Sc$_{3}$GeSe$_{2}$ (#71) by DFT-r2SCAN → ΔH$_{f}$ -1.62 eV atom⁻¹
Rh$_{2}$NiIn$_{4}$ (#139) by DFT-PBEsol → stiffness matrix element C33 184.7 GPa, stiffness matrix element C44 69.56 GPa, Poisson's ratio (Voigt–Reuss–Hill average) 0.343, longitudinal wave speed c$_{L}$ in a polycrystal 4.523 km/s, isotropic aggregate V$_{S}$ 2.213 km/s, Debye temperature Θ$_{D}$ from the average sound velocity 283.5 K
Na$_{2}$AgAuF$_{4}$ (#6) by WC (remark: doubtful: it includes the strain energy of another functional's geometry) → enthalpy of mixing ΔH$_{mix}$ from the P21/m end members NaAgF$_{2}$ and NaAuF$_{2}$ 15.88 meV atom⁻¹
CaZn$_{4}$S$_{5}$ (#119) by TASK → electron band mass 0.30 mₑ
Ga4BAs5 (I-4m2), -1% uniaxial strain along [100] by r²SCAN+D4 → calculated smallest valence-to-conduction band gap at the same k-point 0.752 eV
YScZnNi (#216) by DFT-r2SCAN → D$_{calc}$ 5.658 g/cm³, ⟨d$_{NN}$⟩ 2.908 Å, lattice parameter a 6.715 Å, mean bond length between the Zn site and its 8 nearest neighbours 2.908 Å
Si$_{4}$CGe$_{3}$ (#115) by rev-vdW-DF2 → calculated VBM–CBM gap 0.00 eV
L21 ZrAu$_{2}$In by HISS → calculated VBM–CBM gap 0.00 eV